Simulation summary

| Formula | System | Functional | Remark | Result |
|---|---|---|---|---|
| the reaction Ir(acac)3* → Ir(acac)2* + acac* on Ir(211) precovered with 1.1 acac per nm² | 1.82 nm² cell, acac: acetylacetonate | harmonic transition-state theory on optB88-vdW//rev-vdW-DF2 | the same calculation in rev-vdW-DF2 missed its lab check on clean surfaces' barriers; any barrier to entering the layer is left out; DFT didn't follow the whole path; may be too fast, as any rise to the separated fragments isn't counted | log₁₀ of the reaction probability per gas-surface collision at 300 °C, without blocking by the layer 0.0 |
| NH3(ads) → NH2(ads) + H(ads) on Ru(10-15) at a PhEt precoverage of 1.8 nm⁻² | 1.69 nm² cell, PhEt: ethylbenzene | harmonic transition-state theory on optB88-vdW//rev-vdW-DF2 | the same calculation in rev-vdW-DF2 missed its lab check on clean surfaces' barriers; any barrier to entering the layer is left out | log₁₀ of the reaction probability per gas-surface collision at 300 °C, without blocking by the layer -2.0 |
| N2H4* → 2 NH2* on Cp-precovered Rh(211) (1.7 Cp/nm²) | surface cell area 1.78 nm² | harmonic transition-state theory on r2SCAN+rVV10//rev-vdW-DF2 | the same calculation in rev-vdW-DF2 missed its lab check on clean surfaces' barriers; the search may have missed a lower arrangement of the layer; any barrier to entering the layer is left out; the slab's lower magnetic state isn't used | log₁₀ of the reaction probability per gas-surface collision at 300 °C, without blocking by the layer 0.0 |
| the reaction Mo(CH2CHCH2)Cp(CO)2* → MoCp(CO)2* + CH2CHCH2* on Mo(321) precovered with 1.8 (Cp) per nm² | 1.67 nm² cell | harmonic transition-state theory on RPBE//rev-vdW-DF2 | the barrier may be far too high, as the path may not begin at the reactant's lowest pose; DFT didn't follow the whole path; may be too fast, as any rise to the separated fragments isn't counted | log₁₀ of the reaction probability per gas-surface collision at 300 °C, without blocking by the layer -0.2 |
| surface reaction HF(a) → F(a) + H(a) over Si-terminated Mo3Si(110) precovered by F at 8.9 per nm² | surface cell area 1.35 nm² | harmonic transition-state theory on rev-vdW-DF2 | this method missed its lab check on clean surfaces' barriers; the surface itself rearranges; any barrier to entering the layer is left out | log₁₀ of the reaction probability per gas-surface collision at 300 °C, without blocking by the layer -2.5 |
| the reaction AlH3(N(CH3)3)* → AlH3* + N(CH3)3* on Al/Sc-terminated Al3Sc(111) precovered with 5.2 I per nm² | 1.16 nm² cell | harmonic transition-state theory on rev-vdW-DF2 | this method missed its lab check on clean surfaces' barriers; no saddle was found on the path; may be too fast, as any rise to the separated fragments isn't counted | log₁₀ of the reaction probability per gas-surface collision at 300 °C, without blocking by the layer -2.9 |
| W(CH3)6* → W(CH2)(CH3)5* + H* on Si-terminated tetragonal WSi2(112) with 14.5 preadsorbed Si atoms/nm² | surface cell area 1.24 nm² | harmonic transition-state theory on rev-vdW-DF2 | this method missed its lab check on clean surfaces' barriers; the search may have missed a lower arrangement of the layer; a lower path, on which other bonds change too, may exist; the barrier may be too low, as DFT didn't follow the whole path; may be too fast, as any rise to the separated fragments isn't counted | log10 of the reaction probability per gas-surface collision at 300 °C -14.5 |
| reaction Ni(tmeda)Cl2* → NiCl2* + tmeda* on Ni/Si-terminated NiSi(111) precovered with 3.9 I per nm² | 1.54 nm² cell, tmeda: tetramethylethylenediamine | harmonic transition-state theory on RPBE//rev-vdW-DF2 | the path may rise further; any barrier to entering the layer is left out; only an estimate, as no saddle converged; may be too fast, as any rise to the separated fragments isn't counted; may be bound too weakly, as this method favours another spin | log₁₀ of the reaction probability per gas-surface collision at 300 °C, without blocking by the layer -16.3 |